TiN(111), with a full layer of O in the places of the next N, and H on one O in three, carrying the product of O-H* + Mo(MeCp)(CO)2(NO) → O-Mo(CO)2(NO)* + MeCpH, reaction Mo(CO)2(NO)* + H2 → Mo(CO)(NO)(H2)* + CO, 0.93 nm² supercell, gas pressure 10 Pa; transition-state theory on optB88-vdW//r2SCAN+rVV10 (remark: not checked against measurements; a higher saddle may lie on the way); log10 of the net turnover frequency in s⁻¹ at 150 °C, neglecting competing reactions -15.5; log10 of the net turnover frequency in s⁻¹ at 250 °C, neglecting competing reactions -12.0; log10 of the net turnover frequency in s⁻¹ at 350 °C, neglecting competing reactions -9.6; log10 of the net turnover frequency in s⁻¹ at 450 °C, neglecting competing reactions -7.9